According to r²SCAN, ordered Zr₀.₇₅Hf₀.₂₅Si (Pm) has an electron-phonon interaction constant lambda of 0.151 and an electron mean free path λ (300 K) of 16.78 nm.